Simulation summary

Gd2H4S (R-3m) | DFT-r2SCAN | mean atomic volume 12.3 A^3/atom
W3VRb2O12 (No. 12) | r²SCAN+U | mean atomic volume 14.7 A^3/atom
Pt3BaP3 (No. 223) | DFT-r2SCAN | mean atomic volume 20.6 A^3/atom
CuNa4O3 (No. 9) | r²SCAN+U | mean atomic volume 14.4 A^3/atom